Computed values

a constant relaxation time in r²SCAN gives ZnInGaS4 in I-4 (temperature: 300, doping: 19) a Seebeck coefficient with 10¹⁹ electrons per cm³ at 300 K from the bands alone of -133 μV/K and a Seebeck coefficient with 10¹⁹ holes per cm³ at 300 K from the bands alone of 483 μV/K.
a constant relaxation time in r²SCAN with spin-orbit coupling predicts that H6 Si1 Sr1 in R-3m (temperature: 300, doping: 19) has a Seebeck coefficient with 10¹⁹ electrons per cm³ at 300 K from the bands alone of -178 μV/K and a Seebeck coefficient with 10¹⁹ holes per cm³ at 300 K from the bands alone of 539 μV/K.
Boltzmann transport at a constant relaxation time (r²SCAN's bands fitted to HSE06's, without spin-orbit coupling) gives sulvanite-type Cu3TaSe4 (temperature: 300, bands: hse06, doping: 19) a Seebeck coefficient with 10¹⁹ electrons per cm³ at 300 K from the bands alone of -416 μV/K, a conductivity mass with 10¹⁹ electrons per cm³ at 300 K of 1.05 mₑ, a complexity factor with 10¹⁹ electrons per cm³ at 300 K of 3.8, a peak power factor with electrons at 300 K for 10 fs of 15.5 μW/(cm K²), a peak power factor with electrons at 300 K for 10 fs along the best axis of 15.5 μW/(cm K²) and a ratio of the best axis's peak power factor with electrons at 300 K to the worst axis's at that doping of 1.0.
a constant relaxation time in r²SCAN predicts that chalcopyrite-type LiPN2 (temperature: 300, doping: 19) has a Seebeck coefficient with 10¹⁹ electrons per cm³ at 300 K from the bands alone of -201 μV/K and a Seebeck coefficient with 10¹⁹ holes per cm³ at 300 K from the bands alone of 455 μV/K.
a constant relaxation time in r²SCAN gives Au2 Br1 Cl1 in P4_2cm (temperature: 300, doping: 19) a Seebeck coefficient with 10¹⁹ electrons per cm³ at 300 K from the bands alone of -291 μV/K and a Seebeck coefficient with 10¹⁹ holes per cm³ at 300 K from the bands alone of 436 μV/K.
Boltzmann transport at a constant relaxation time (r²SCAN's bands fitted to HSE06's, with spin-orbit coupling) predicts that Mo1 Se2 in P-6m2 (temperature: 300, bands: hse06, doping: 19) has a Seebeck coefficient with 10¹⁹ electrons per cm³ at 300 K from the bands alone of -353 μV/K, a conductivity mass with 10¹⁹ electrons per cm³ at 300 K of 0.56 mₑ, a complexity factor with 10¹⁹ electrons per cm³ at 300 K of 4.6, a peak power factor with electrons at 300 K for 10 fs of 17.2 μW/(cm K²), a peak power factor with electrons at 300 K for 10 fs along the best axis of 20.0 μW/(cm K²) and a ratio of the best axis's peak power factor with electrons at 300 K to the worst axis's at that doping of 1.3.